Relaxed structures from a DFT study of the etch step *Al + *NH2 + HCl(g) → *Al-Cl + NH3(g) (HCl turning NH2 into NH3; once the site has reacted with 1 HCl) on AlN(10-10), with one OH on each top Al and one H on each top N

They can include metastable forms, forms that only their symmetry keeps from distorting, and reference structures, such as a clean host or a free molecule. Many lattices were held, and may come from another functional. Learned potentials proposed many of the starting structures, and made any amorphous part.

A slab (48 Al, 2 Cl, 26 H, 48 N and 12 O atoms), relaxed in r2SCAN+rVV10 with the first 66 atoms held:
136
Lattice="10.556 0 0 -4.6852 8.7729 0 0 0 30" pbc="T T F"
H 3.759 1.331 6
H 6.495 2.793 6.001
H -1.322 4.256 6
H 1.415 5.717 6.001
H 4.154 7.18 6
H -3.665 8.642 6.001
O 1.744 0.235 6.521
O 4.482 1.697 6.521
O 7.219 3.159 6.521
O -0.599 4.622 6.521
O 2.139 6.083 6.521
O 4.877 7.546 6.521
H 8.129 1.276 7.295
H 0.311 2.738 7.295
H 3.049 4.2 7.295
H 5.787 5.662 7.295
H -2.032 7.125 7.295
H 0.706 8.587 7.295
Al 1.382 0.71 8.15
N 8.305 0.917 8.241
Al 4.12 2.172 8.15
N 0.487 2.38 8.241
Al 6.857 3.634 8.15
N 3.225 3.842 8.241
Al -0.961 5.096 8.15
N 5.963 5.304 8.241
Al 1.777 6.558 8.15
N -1.856 6.766 8.241
Al 4.515 8.021 8.15
N 0.882 8.228 8.241
Al 6.636 0.75 9.088
N 3.014 0.944 9.072
Al -1.182 2.212 9.088
N 5.751 2.406 9.072
Al 1.556 3.675 9.088
N 8.489 3.868 9.072
Al 4.293 5.137 9.088
N 0.671 5.33 9.072
Al -3.525 6.599 9.088
N 3.409 6.792 9.072
Al -0.787 8.061 9.088
N -4.409 8.254 9.072
Al 0 -0.001 10.861
N 6.924 0.212 10.868
Al 2.738 1.462 10.861
N -0.894 1.675 10.868
Al 5.475 2.924 10.861
N 1.844 3.137 10.868
Al -2.343 4.386 10.861
N 4.582 4.599 10.868
Al 0.395 5.848 10.861
N -3.237 6.061 10.868
Al 3.133 7.31 10.861
N -0.499 7.523 10.868
Al 5.278 0.001 11.768
N 1.645 0.212 11.762
Al 8.015 1.463 11.768
N 4.383 1.675 11.762
Al 0.197 2.925 11.768
N 7.121 3.137 11.762
Al 2.935 4.387 11.768
N -0.697 4.599 11.762
Al 5.673 5.849 11.768
N 2.041 6.061 11.762
Al -2.145 7.311 11.768
N 4.778 7.523 11.762
N 8.296 0.929 13.545
Al 4.109 2.191 13.545
Al 6.827 3.662 13.535
N 3.223 3.87 13.545
Al 1.761 6.594 13.55
Al 1.369 0.726 13.553
N 0.474 2.406 13.553
Al -0.974 5.129 13.552
N 5.966 5.349 13.576
N -1.874 6.794 13.572
Al 4.511 8.03 13.552
N 0.854 8.257 13.561
Al 6.644 0.728 14.446
N 3.011 0.943 14.446
Al 9.368 2.192 14.421
N 5.751 2.406 14.441
Al 1.569 3.684 14.415
N 8.475 3.858 14.406
N 3.413 6.791 14.445
Al 4.312 5.124 14.452
N 0.672 5.351 14.451
Al -3.481 6.573 14.539
Al -0.791 8.033 14.494
N -4.395 8.245 14.476
Al 10.492 0.029 16.219
N 6.929 0.199 16.212
Al 2.753 1.531 16.19
N 9.632 1.684 16.215
Al 5.458 2.947 16.224
N 1.852 3.171 16.187
Al 8.149 4.326 16.175
N 4.592 4.606 16.227
Al 3.14 7.331 16.227
Al 0.425 5.888 16.263
N -0.528 7.532 16.286
N -3.181 6.024 16.367
N -0.736 4.549 16.938
N 4.388 1.657 17.05
Al 0.193 2.949 16.995
N 7.115 3.066 17.065
Al 2.964 4.377 17.131
N 2.097 6.039 17.074
N 4.809 7.493 17.086
N 1.496 0.529 17.164
Al 8.006 1.416 17.164
Al 5.686 5.814 17.239
Al 0.616 8.765 17.173
Al -1.739 6.681 17.545
H -2.884 8.5 17.722
H 1.199 1.092 17.975
H 4.22 1.961 18.016
H 6.986 3.41 18.028
H -0.782 4.668 17.969
H 1.863 6.345 18.027
H 4.612 7.861 18.03
O -0.402 6.254 18.63
O 8.28 0.76 18.744
O 0.571 2.737 18.764
O 2.937 3.717 18.754
O 5.522 5.013 18.774
O 0.973 8.486 18.838
H 1.46 3.15 19.034
H 6.508 0.065 19.152
H -0.098 6.941 19.242
Cl -2.999 7.303 19.3
H 8.448 1.423 19.44
H -0.252 3.025 19.395
H 3.619 4.055 19.35
H 6.062 5.286 19.521
Cl -1.82 3.51 20.008

A slab (48 Al, 2 Cl, 26 H, 48 N and 12 O atoms), relaxed in r2SCAN+rVV10 with the first 66 atoms held:
136
Lattice="10.556 0 0 -4.6852 8.7729 0 0 0 30" pbc="T T F"
H 3.759 1.331 6
H 6.495 2.793 6.001
H -1.322 4.256 6
H 1.415 5.717 6.001
H 4.154 7.18 6
H -3.665 8.642 6.001
O 1.744 0.235 6.521
O 4.482 1.697 6.521
O 7.219 3.159 6.521
O -0.599 4.622 6.521
O 2.139 6.083 6.521
O 4.877 7.546 6.521
H 8.129 1.276 7.295
H 0.311 2.738 7.295
H 3.049 4.2 7.295
H 5.787 5.662 7.295
H -2.032 7.125 7.295
H 0.706 8.587 7.295
Al 1.382 0.71 8.15
N 8.305 0.917 8.241
Al 4.12 2.172 8.15
N 0.487 2.38 8.241
Al 6.857 3.634 8.15
N 3.225 3.842 8.241
Al -0.961 5.096 8.15
N 5.963 5.304 8.241
Al 1.777 6.558 8.15
N -1.856 6.766 8.241
Al 4.515 8.021 8.15
N 0.882 8.228 8.241
Al 6.636 0.75 9.088
N 3.014 0.944 9.072
Al -1.182 2.212 9.088
N 5.751 2.406 9.072
Al 1.556 3.675 9.088
N 8.489 3.868 9.072
Al 4.293 5.137 9.088
N 0.671 5.33 9.072
Al -3.525 6.599 9.088
N 3.409 6.792 9.072
Al -0.787 8.061 9.088
N -4.409 8.254 9.072
Al 0 -0.001 10.861
N 6.924 0.212 10.868
Al 2.738 1.462 10.861
N -0.894 1.675 10.868
Al 5.475 2.924 10.861
N 1.844 3.137 10.868
Al -2.343 4.386 10.861
N 4.582 4.599 10.868
Al 0.395 5.848 10.861
N -3.237 6.061 10.868
Al 3.133 7.31 10.861
N -0.499 7.523 10.868
Al 5.278 0.001 11.768
N 1.645 0.212 11.762
Al 8.015 1.463 11.768
N 4.383 1.675 11.762
Al 0.197 2.925 11.768
N 7.121 3.137 11.762
Al 2.935 4.387 11.768
N -0.697 4.599 11.762
Al 5.673 5.849 11.768
N 2.041 6.061 11.762
Al -2.145 7.311 11.768
N 4.778 7.523 11.762
N 8.288 0.932 13.545
Al 4.118 2.194 13.537
Al 6.831 3.663 13.542
N 3.221 3.87 13.544
Al -0.981 5.131 13.546
Al 1.763 6.598 13.545
Al 4.5 8.029 13.544
Al 1.373 0.722 13.553
N 0.475 2.404 13.552
N 5.963 5.344 13.579
N -1.873 6.798 13.583
N 0.851 8.255 13.576
N 3.034 0.942 14.429
Al 9.365 2.202 14.421
N 5.754 2.409 14.445
Al 1.563 3.687 14.416
N 8.476 3.873 14.418
N 0.669 5.354 14.425
N 6.148 8.229 14.443
Al 6.644 0.731 14.459
Al 4.305 5.125 14.457
Al -3.486 6.565 14.539
N 3.405 6.795 14.453
Al -0.784 8.024 14.524
Al 2.774 1.612 16.142
Al 10.436 0.036 16.165
N 6.912 0.205 16.237
N 9.605 1.68 16.192
Al 5.466 2.957 16.226
N 1.856 3.204 16.186
Al 8.202 4.336 16.208
N 4.584 4.611 16.23
Al 0.414 5.84 16.221
Al 3.118 7.33 16.241
N -3.166 6.036 16.396
N -0.541 7.485 16.371
H -2.646 8.315 16.608
N 1.569 0.407 16.866
N -0.667 4.501 16.96
N 4.389 1.658 17.06
Al 0.226 2.864 17.074
N 7.122 3.089 17.078
N 2.056 6.045 17.09
N 4.799 7.488 17.079
Al 8.009 1.437 17.172
Al 2.953 4.39 17.16
Al 5.686 5.81 17.232
Al 0.609 8.765 17.201
Al -1.842 6.755 17.651
H 1.528 0.466 17.888
H 4.195 2.031 18.001
H 6.914 3.485 18.008
H -0.695 4.734 17.975
H 1.848 6.386 18.037
H 4.641 7.881 18.019
O 0.602 2.414 18.699
O 8.491 0.972 18.768
O 3.251 3.826 18.77
O 5.86 5.096 18.791
O 1.164 8.484 18.81
O -0.776 6.1 18.892
H -0.097 2.002 19.223
H 2.491 3.458 19.241
H 5.084 4.693 19.204
H 7.774 0.616 19.309
Cl -3.08 7.704 19.326
H 0.617 8.251 19.566
H -0.998 6.239 19.816
H -1.659 8.133 20.902
Cl -0.6 8.119 21.665

A slab (48 Al, 2 Cl, 23 H, 47 N and 12 O atoms), relaxed in r2SCAN+rVV10 with the first 66 atoms held:
132
Lattice="10.556 0 0 -4.6852 8.7729 0 0 0 30" pbc="T T F"
H 3.759 1.331 6
H 6.495 2.793 6.001
H -1.322 4.256 6
H 1.415 5.717 6.001
H 4.154 7.18 6
H -3.665 8.642 6.001
O 1.744 0.235 6.521
O 4.482 1.697 6.521
O 7.219 3.159 6.521
O -0.599 4.622 6.521
O 2.139 6.083 6.521
O 4.877 7.546 6.521
H 8.129 1.276 7.295
H 0.311 2.738 7.295
H 3.048 4.2 7.295
H 5.787 5.662 7.295
H -2.032 7.125 7.295
H 0.706 8.587 7.295
Al 1.382 0.71 8.15
N 8.305 0.917 8.241
Al 4.12 2.172 8.15
N 0.487 2.38 8.241
Al 6.857 3.634 8.15
N 3.225 3.842 8.241
Al -0.961 5.096 8.15
N 5.963 5.304 8.241
Al 1.777 6.558 8.15
N -1.856 6.766 8.241
Al 4.515 8.02 8.15
N 0.882 8.228 8.241
Al 6.636 0.75 9.088
N 3.014 0.944 9.072
Al -1.182 2.212 9.088
N 5.751 2.406 9.072
Al 1.556 3.675 9.088
N 8.489 3.868 9.072
Al 4.293 5.137 9.088
N 0.671 5.33 9.072
Al -3.525 6.599 9.088
N 3.409 6.792 9.072
Al -0.787 8.061 9.088
N -4.409 8.254 9.072
N 6.924 0.212 10.868
Al 2.738 1.462 10.861
N -0.894 1.675 10.868
Al 5.475 2.924 10.861
N 1.844 3.137 10.868
Al -2.343 4.386 10.861
N 4.582 4.599 10.868
Al 0.395 5.848 10.861
N -3.237 6.061 10.868
Al 3.133 7.31 10.861
N -0.499 7.523 10.868
Al -4.685 8.772 10.861
Al 5.278 0 11.768
N 1.645 0.212 11.762
Al 8.015 1.463 11.768
N 4.383 1.674 11.762
Al 0.197 2.925 11.768
N 7.121 3.137 11.762
Al 2.935 4.387 11.768
N -0.697 4.599 11.762
Al 5.673 5.849 11.768
N 2.041 6.061 11.762
Al -2.145 7.311 11.768
N 4.778 7.523 11.762
Al 4.121 2.187 13.545
N 0.472 2.408 13.549
Al 6.84 3.655 13.544
N 3.214 3.856 13.547
Al -0.978 5.132 13.546
Al 1.763 6.593 13.544
Al 4.493 8.039 13.544
Al 1.359 0.736 13.553
N 8.294 0.938 13.555
N 5.954 5.336 13.553
N -1.867 6.809 13.571
N 0.864 8.259 13.568
N 5.762 2.394 14.444
Al 1.558 3.668 14.431
N -2.067 3.873 14.418
Al 4.307 5.108 14.444
N 0.672 5.343 14.443
N 3.413 6.779 14.434
Al 6.661 0.716 14.497
N 3.007 0.934 14.459
Al 9.371 2.202 14.454
Al -3.512 6.584 14.469
Al -0.762 8.038 14.511
N -4.413 8.266 14.48
Al 10.326 0.047 16.192
Al 2.812 1.591 16.165
N -0.917 1.734 16.238
Al 5.504 2.929 16.227
N 1.836 3.145 16.214
Al 8.194 4.356 16.194
N 4.589 4.568 16.209
Al 0.433 5.901 16.221
N 7.316 6.028 16.232
Al 3.115 7.31 16.217
N 6.947 0.174 16.261
N -0.474 7.548 16.32
N -0.705 4.651 17.031
N 4.39 1.664 17.068
Al 0.183 2.959 17.128
N 7.156 3.127 17.083
N 2.091 5.997 17.06
N 4.784 7.445 17.057
Al 2.972 4.345 17.15
Al 5.671 5.788 17.156
Al -1.964 6.915 17.25
Al 5.393 0.066 17.412
Al 7.904 1.398 17.465
Cl 1.632 0.23 17.599
H 4.213 2.081 17.993
H 6.88 3.511 17.999
H -0.841 4.827 18.034
H 1.901 6.279 18.029
H 4.626 7.846 17.999
O 6.424 1.077 18.6
O 8.949 0.832 18.767
O 0.428 2.692 18.814
O 3.156 3.766 18.772
O 5.716 5.169 18.774
O -2.319 6.357 18.848
H 9.723 1.345 19.052
H 1.265 2.97 19.213
H 3.9 4.149 19.26
H 6.444 5.528 19.3
Cl 0.38 7.515 19.269
H 6.698 0.709 19.444
H -1.744 6.65 19.561

A slab (48 Al, 2 Cl, 23 H, 47 N and 12 O atoms), relaxed in r2SCAN+rVV10 with the first 66 atoms held:
132
Lattice="10.556 0 0 -4.6852 8.7729 0 0 0 30" pbc="T T F"
H 3.759 1.331 6
H 6.495 2.793 6.001
H -1.322 4.256 6
H 1.415 5.717 6.001
H 4.154 7.18 6
H -3.665 8.642 6.001
O 1.744 0.235 6.521
O 4.482 1.697 6.521
O 7.219 3.159 6.521
O -0.599 4.622 6.521
O 2.139 6.083 6.521
O 4.877 7.546 6.521
H 8.129 1.276 7.295
H 0.311 2.738 7.295
H 3.049 4.2 7.295
H 5.787 5.662 7.295
H -2.032 7.125 7.295
H 0.706 8.587 7.295
Al 1.382 0.71 8.15
N 8.305 0.917 8.241
Al 4.12 2.172 8.15
N 0.487 2.38 8.241
Al 6.857 3.634 8.15
N 3.225 3.842 8.241
Al -0.961 5.096 8.15
N 5.963 5.304 8.241
Al 1.777 6.558 8.15
N -1.856 6.766 8.241
Al 4.515 8.021 8.15
N 0.882 8.228 8.241
Al 6.636 0.75 9.088
N 3.014 0.944 9.072
Al -1.182 2.212 9.088
N 5.751 2.406 9.072
Al 1.556 3.675 9.088
N 8.489 3.868 9.072
Al 4.293 5.137 9.088
N 0.671 5.33 9.072
Al -3.525 6.599 9.088
N 3.409 6.792 9.072
Al -0.787 8.061 9.088
N -4.409 8.254 9.072
Al 0 -0.001 10.861
N 6.924 0.212 10.868
Al 2.738 1.462 10.861
N -0.894 1.675 10.868
Al 5.475 2.924 10.861
N 1.844 3.137 10.868
Al -2.343 4.386 10.861
N 4.582 4.599 10.868
Al 0.395 5.848 10.861
N -3.237 6.061 10.868
Al 3.133 7.31 10.861
N -0.499 7.523 10.868
Al 5.278 0.001 11.768
N 1.645 0.212 11.762
Al 8.015 1.463 11.768
N 4.383 1.675 11.762
Al 0.197 2.925 11.768
N 7.121 3.137 11.762
Al 2.935 4.387 11.768
N -0.697 4.599 11.762
Al 5.673 5.849 11.768
N 2.041 6.061 11.762
Al -2.145 7.311 11.768
N 4.778 7.523 11.762
Al 1.374 0.741 13.547
N 8.292 0.931 13.547
N 0.483 2.409 13.547
Al 6.835 3.664 13.542
Al -0.977 5.128 13.545
N -1.866 6.8 13.548
Al 4.492 8.027 13.544
Al 4.115 2.196 13.55
N 3.221 3.868 13.569
N 5.942 5.334 13.557
Al 1.761 6.585 13.553
N 0.855 8.257 13.565
Al -1.172 2.196 14.419
Al 1.563 3.673 14.45
N 8.492 3.853 14.415
N 0.667 5.339 14.447
N -4.4 8.261 14.442
Al 6.645 0.728 14.452
N 3.011 0.941 14.474
N 5.756 2.414 14.462
Al 4.319 5.108 14.511
Al -3.502 6.576 14.458
N 3.411 6.777 14.457
Al -0.789 8.018 14.509
Al 10.415 0.009 16.155
N 6.935 0.198 16.218
Al 2.823 1.615 16.188
N -0.897 1.683 16.202
Al 5.488 2.964 16.25
N 1.822 3.155 16.231
Al 8.173 4.39 16.173
Al 0.396 5.875 16.234
N 7.327 6.036 16.18
Al 3.11 7.299 16.238
N 4.601 4.602 16.329
N -0.523 7.504 16.295
N -0.728 4.604 17.038
Al 8.027 1.419 17.147
N 4.44 1.645 17.071
Al 0.17 2.932 17.147
N 7.156 3.099 17.084
N 2.046 6.016 17.111
N 4.78 7.517 17.059
Al 0.62 8.733 17.164
Al 2.957 4.364 17.301
Al 5.72 5.879 17.343
Al -2.01 6.815 17.49
Cl 1.645 0.239 17.605
H 4.201 1.961 18.02
H -0.798 4.828 18.043
H 1.864 6.413 18.043
H 4.561 7.889 17.994
H 7.055 3.394 18.06
O 7.109 6.121 18.52
O 2.738 3.327 18.71
O 8.267 0.878 18.773
O 0.051 2.483 18.812
O 1.052 8.335 18.793
O -1.091 6.747 18.962
H 9.004 1.318 19.228
H -0.28 7.243 19.156
H 1.856 8.719 19.174
H 0.854 2.682 19.31
Cl 4.475 5.538 19.317
H 3.161 3.658 19.508
H 7.073 6.185 19.479

A slab (48 Al, 2 Cl, 23 H, 47 N and 12 O atoms), relaxed in r2SCAN+rVV10 with the first 66 atoms held:
132
Lattice="10.556 0 0 -4.6852 8.7729 0 0 0 30" pbc="T T F"
H 3.759 1.331 6
H 6.495 2.793 6.001
H -1.322 4.256 6
H 1.415 5.717 6.001
H 4.154 7.18 6
H -3.665 8.642 6.001
O 1.744 0.235 6.521
O 4.482 1.697 6.521
O 7.219 3.159 6.521
O -0.599 4.622 6.521
O 2.139 6.083 6.521
O 4.877 7.546 6.521
H 8.129 1.276 7.295
H 0.311 2.738 7.295
H 3.049 4.2 7.295
H 5.787 5.662 7.295
H -2.032 7.125 7.295
H 0.706 8.587 7.295
Al 1.382 0.71 8.15
N 8.305 0.917 8.241
Al 4.12 2.172 8.15
N 0.487 2.38 8.241
Al 6.857 3.634 8.15
N 3.225 3.842 8.241
Al -0.961 5.096 8.15
N 5.963 5.304 8.241
Al 1.777 6.558 8.15
N -1.856 6.766 8.241
Al 4.515 8.021 8.15
N 0.882 8.228 8.241
Al 6.636 0.75 9.088
N 3.014 0.944 9.072
Al -1.182 2.212 9.088
N 5.751 2.406 9.072
Al 1.556 3.675 9.088
N 8.489 3.868 9.072
Al 4.293 5.137 9.088
N 0.671 5.33 9.072
Al -3.525 6.599 9.088
N 3.409 6.792 9.072
Al -0.787 8.061 9.088
N -4.409 8.254 9.072
Al 0 -0.001 10.861
N 6.924 0.212 10.868
Al 2.738 1.462 10.861
N -0.894 1.675 10.868
Al 5.475 2.924 10.861
N 1.844 3.137 10.868
Al -2.343 4.386 10.861
N 4.582 4.599 10.868
Al 0.395 5.848 10.861
N -3.237 6.061 10.868
Al 3.133 7.31 10.861
N -0.499 7.523 10.868
Al 5.278 0.001 11.768
N 1.645 0.212 11.762
Al 8.015 1.463 11.768
N 4.383 1.675 11.762
Al 0.197 2.925 11.768
N 7.121 3.137 11.762
Al 2.935 4.387 11.768
N -0.697 4.599 11.762
Al 5.673 5.849 11.768
N 2.041 6.061 11.762
Al -2.145 7.311 11.768
N 4.778 7.523 11.762
Al 4.118 2.201 13.541
Al 6.833 3.657 13.548
N 3.217 3.862 13.547
Al -0.976 5.116 13.548
Al 1.77 6.589 13.542
Al 4.49 8.036 13.549
Al 1.364 0.742 13.551
N 8.303 0.945 13.567
N 0.468 2.403 13.555
N 5.945 5.337 13.56
N -1.874 6.792 13.555
N 0.869 8.259 13.552
Al 1.568 3.661 14.445
N 8.486 3.856 14.435
N 0.68 5.333 14.418
Al 6.649 0.734 14.468
N 3.016 0.93 14.452
Al -1.165 2.197 14.487
N 5.751 2.409 14.456
Al 4.292 5.108 14.489
Al -3.512 6.575 14.461
N 3.407 6.791 14.452
Al -0.771 8.029 14.451
N -4.405 8.264 14.479
Al 2.82 1.633 16.149
Al 10.384 0.028 16.194
N 6.92 0.2 16.231
Al 5.456 2.97 16.247
N 1.82 3.137 16.195
Al 8.171 4.341 16.204
Al 0.465 5.848 16.195
N 7.323 6.036 16.232
Al 3.106 7.306 16.245
N -0.475 7.501 16.221
N -0.895 1.708 16.32
N 4.565 4.603 16.258
N -0.739 4.679 17.017
N 4.412 1.64 17.069
N 7.12 3.085 17.106
N 2.076 6.024 17.119
N 4.787 7.476 17.077
Al 5.678 5.809 17.166
Al -1.912 6.886 17.196
Al 0.604 8.74 17.163
Al 7.998 1.415 17.282
Al 0.204 3.026 17.346
Al 2.879 4.295 17.458
Cl 1.637 0.252 17.614
H 4.254 2.032 18.013
H 6.954 3.491 18.037
H -0.871 4.913 18.011
H 1.792 6.417 18.027
H 4.546 7.801 18.023
O 1.443 3.646 18.51
O 7.813 0.422 18.729
O 6.111 5.383 18.789
O 0.591 8.103 18.781
O 3.868 3.89 18.853
O -1.834 6.585 18.885
H 4.708 4.315 19.083
H 6.895 5.752 19.22
Cl -1.014 2.623 19.3
H -1.104 7.038 19.335
H 1.354 8.429 19.28
H 8.242 0.787 19.509
H 1.438 3.628 19.469

A slab (48 Al, 2 Cl, 23 H, 47 N and 12 O atoms), relaxed in r2SCAN+rVV10 with the first 66 atoms held:
132
Lattice="10.556 0 0 -4.6852 8.7729 0 0 0 30" pbc="T T F"
H 3.759 1.331 6
H 6.495 2.793 6.001
H -1.322 4.256 6
H 1.415 5.717 6.001
H 4.154 7.18 6
H -3.665 8.642 6.001
O 1.744 0.235 6.521
O 4.482 1.697 6.521
O 7.219 3.159 6.521
O -0.599 4.622 6.521
O 2.139 6.083 6.521
O 4.877 7.546 6.521
H 8.129 1.276 7.295
H 0.311 2.738 7.295
H 3.049 4.2 7.295
H 5.787 5.662 7.295
H -2.032 7.125 7.295
H 0.706 8.587 7.295
Al 1.382 0.71 8.15
N 8.305 0.917 8.241
Al 4.12 2.172 8.15
N 0.487 2.38 8.241
Al 6.857 3.634 8.15
N 3.225 3.842 8.241
Al -0.961 5.096 8.15
N 5.963 5.304 8.241
Al 1.777 6.558 8.15
N -1.856 6.766 8.241
Al 4.515 8.021 8.15
N 0.882 8.228 8.241
Al 6.636 0.75 9.088
N 3.014 0.944 9.072
Al -1.182 2.212 9.088
N 5.751 2.406 9.072
Al 1.556 3.675 9.088
N 8.489 3.868 9.072
Al 4.293 5.137 9.088
N 0.671 5.33 9.072
Al -3.525 6.599 9.088
N 3.409 6.792 9.072
Al -0.787 8.061 9.088
N -4.409 8.254 9.072
Al 0 -0.001 10.861
N 6.924 0.212 10.868
Al 2.738 1.462 10.861
N -0.894 1.675 10.868
Al 5.475 2.924 10.861
N 1.844 3.137 10.868
Al -2.343 4.386 10.861
N 4.582 4.599 10.868
Al 0.395 5.848 10.861
N -3.237 6.061 10.868
Al 3.133 7.31 10.861
N -0.499 7.523 10.868
Al 5.278 0.001 11.768
N 1.645 0.212 11.762
Al 8.015 1.463 11.768
N 4.383 1.675 11.762
Al 0.197 2.925 11.768
N 7.121 3.137 11.762
Al 2.935 4.387 11.768
N -0.697 4.599 11.762
Al 5.673 5.849 11.768
N 2.041 6.061 11.762
Al -2.145 7.311 11.768
N 4.778 7.523 11.762
N 8.294 0.937 13.547
Al 4.117 2.199 13.549
Al 6.832 3.655 13.542
Al -0.972 5.119 13.548
Al 1.767 6.59 13.547
Al 4.488 8.036 13.542
Al 1.362 0.741 13.551
N 0.48 2.41 13.555
N 3.206 3.861 13.567
N 5.946 5.333 13.552
N -1.865 6.797 13.555
N 0.865 8.263 13.56
Al 9.378 2.196 14.445
N 8.483 3.864 14.42
N 0.683 5.327 14.436
Al 6.661 0.735 14.489
N 3.003 0.946 14.48
N 5.754 2.408 14.452
Al 1.559 3.652 14.487
Al 4.3 5.118 14.467
Al -3.506 6.568 14.452
N 3.406 6.796 14.456
Al -0.774 8.038 14.462
N -4.398 8.244 14.452
Al 10.367 0.026 16.149
Al 2.809 1.622 16.194
N -0.883 1.694 16.195
Al 5.495 2.944 16.245
Al 8.174 4.329 16.197
N 4.594 4.596 16.23
Al 0.454 5.858 16.205
N 7.323 6.029 16.222
Al 3.103 7.353 16.247
N -0.481 7.507 16.233
N 6.928 0.229 16.259
N 1.817 3.157 16.32
N -0.74 4.678 17.019
N 4.417 1.643 17.079
N 7.131 3.088 17.12
N 2.082 6.033 17.106
N 4.788 7.48 17.068
Al 5.692 5.822 17.165
Al -1.923 6.883 17.197
Al 0.622 8.747 17.167
Al 0.109 2.974 17.348
Al 2.985 4.376 17.28
Al 8.122 1.457 17.458
Cl 1.617 0.241 17.613
H 4.281 2.022 18.026
H 6.963 3.541 18.03
H -0.861 4.92 18.013
H 1.839 6.397 18.038
H 4.551 7.831 18.013
O -1.099 2.288 18.51
O 3.911 3.988 18.729
O 6.233 5.489 18.784
O 0.733 8.15 18.789
O 7.907 0.407 18.851
O -1.718 6.649 18.885
H 2.401 8.721 19.082
H -0.011 7.704 19.218
Cl 1.12 3.75 19.305
H 5.541 5.041 19.29
H -2.504 6.295 19.332
H -1.076 2.268 19.468
H 3.367 3.839 19.509
